Relaxed structures from a DFT study of the ligand transfer F* + Al(CH3)3 → CH3* + AlF(CH3)2, which hands CH3 to a top Zr atom (originally bonded to 6 F; already with 2 CH3 in place of as many F) on β-ZrF4(100)

They can include metastable forms and reference structures, such as a clean host or a free molecule. Learned potentials proposed many of the starting structures, and made any amorphous part.

A slab (C3F125H9Zr32), relaxed in r2SCAN+rVV10 with the first 54 atoms held:
169
Lattice="12.5928 0 0 3.1541 12.1914 0 0 0 30" pbc="T T F"
F 8.293 0.229 6.014
F 3.203 1.425 6
F 3.574 6.325 6.014
F 11.076 7.521 6
F 10.513 4.226 6.604
F 6.764 6.041 6.618
F 5.794 10.322 6.604
F 14.638 12.137 6.618
F 1.495 4.386 6.896
F 9.369 10.482 6.896
F 5.878 0.895 7.079
F 13.751 6.991 7.079
F 4.005 3.724 7.285
F 11.879 9.819 7.285
Zr 4.113 1.719 7.613
Zr 2.83 5.574 7.57
Zr 11.987 7.815 7.613
Zr 10.704 11.67 7.57
F 10.845 2.102 8.087
F 6.126 8.197 8.088
F 8.74 5.354 8.188
F 4.021 11.45 8.188
F 11.486 5.972 8.32
F 6.767 12.068 8.32
F 4.787 5.819 8.4
F 12.66 11.915 8.4
Zr 11.532 0.152 8.48
Zr 10.416 4.125 8.471
Zr 6.812 6.248 8.48
Zr 5.697 10.221 8.471
F 7.436 0.999 9.049
F 2.662 2.151 9
F 2.717 7.094 9.049
F 10.536 8.247 9.001
F 0.376 1.393 9.327
F 5.309 2.244 9.284
F 8.855 3.015 9.265
F 12.305 3.808 9.312
F 6.688 4.335 9.289
F 8.249 7.488 9.327
F 13.182 8.34 9.285
F 4.135 9.111 9.265
F 7.586 9.904 9.312
F 14.561 10.431 9.289
F 2.225 4.56 9.396
F 10.1 10.656 9.396
F 10.72 0.757 10.428
Zr 7.088 2.545 10.386
Zr 1.327 2.974 10.4
F 10.132 5.055 10.414
F 6.001 6.853 10.428
Zr 2.369 8.641 10.386
Zr 9.201 9.069 10.4
F 5.413 11.15 10.414
F 14.079 7.044 11.435
F 9.705 7.285 11.446
F 6.21 0.969 11.473
F 1.837 1.195 11.45
F 8.637 1.644 11.489
F 3.101 3.362 11.476
F 5.613 3.482 11.536
F 8.021 4.057 11.471
F 3.92 7.736 11.494
F 10.974 9.432 11.472
F 3.308 10.148 11.474
F 8.668 10.737 11.549
F 12.283 2.456 11.554
F 13.411 4.635 11.564
F 7.565 8.546 11.557
F 13.502 9.575 11.551
Zr 9.384 5.39 12.341
Zr 4.666 11.483 12.344
F 12.214 0.095 12.381
Zr 10.607 1.467 12.364
F 10.287 3.483 12.358
F 7.49 6.191 12.392
Zr 5.887 7.561 12.372
F 5.579 9.584 12.361
F 12.965 11.788 12.74
F 5.091 5.687 12.78
F 11.39 5.678 12.772
F 6.673 11.785 12.772
F 12.462 7.887 13.14
F 10.568 11.282 13.083
F 4.624 1.79 13.194
Zr 4.3 3.808 13.159
F 2.7 5.197 13.189
Zr 13.4 5.996 13.169
Zr 12.171 9.918 13.154
Zr 8.681 12.078 13.181
F 2.605 2.819 13.939
F 2.153 7.413 13.933
F 1.505 0.627 13.965
F 9.285 1.794 13.98
F 11.803 1.921 14.05
F 6.293 3.631 13.998
F 9.39 6.755 13.955
F 4.588 7.908 13.992
F 10.521 8.943 14.005
F 6.892 1.199 14.072
F 13.07 4.098 14.075
F 8.701 4.333 14.054
F 7.096 8.019 14.058
F 14.084 9.774 14.076
F 8.376 10.172 14.061
F 3.971 10.397 14.055
F 4.802 0.186 15.136
Zr 0.986 2.304 15.118
Zr 7.821 2.744 15.123
F 4.205 4.423 15.116
F 12.719 6.333 15.122
Zr 8.871 8.399 15.127
Zr 3.079 8.83 15.129
F 12.008 10.714 15.076
F 3.406 6.892 16.056
F 12.767 0.78 16.177
F 2.665 1.462 16.178
F 6.036 2.29 16.23
F 9.599 3.077 16.206
F 1.936 3.855 16.227
F 8.011 6.816 16.153
F 10.502 7.556 16.197
F 9.792 9.97 16.239
F 8.215 0.991 16.278
F 13.973 8.341 16.294
F 7.457 4.295 16.45
F 4.734 8.945 16.379
F 2.759 10.432 16.409
F 12.214 3.176 16.485
F 7.489 9.239 16.48
Zr 3.373 5.109 17.048
Zr 11.243 11.234 17.038
Zr 4.517 1.173 17.052
F 5.391 5.575 17.109
Zr 12.378 7.244 17.067
F 13.242 11.668 17.18
F 11.292 5.427 17.252
F 6.634 11.509 17.314
F 9.339 12.139 17.339
F 14.024 5.993 17.389
F 11.961 9.28 17.377
F 4.065 3.178 17.491
Zr 10.783 3.549 17.896
Zr 6.071 9.655 17.9
Zr 7.356 5.791 17.952
Zr 15.216 11.843 18.028
F 10.878 1.56 18.237
F 6.25 7.636 18.214
F 9.004 4.343 18.431
F 4.301 10.514 18.426
H 1.004 2.069 18.495
F 8.713 6.934 18.676
F 4.468 1.083 18.935
F 3.447 5.402 18.904
F 12.283 7.224 18.942
F 11.23 11.332 18.919
C 0.889 1.098 18.987
H 1.89 0.684 19.14
F 11.65 3.858 19.538
F 6.596 5.017 19.494
H 14.022 9.894 19.615
C 14.36 10.918 19.826
H 7.889 9.461 19.892
C 6.845 9.81 19.929
H 0.477 1.307 19.983
H 13.491 11.464 20.207
H 6.841 10.851 20.269
H 15.109 10.86 20.623
H 6.322 9.19 20.662
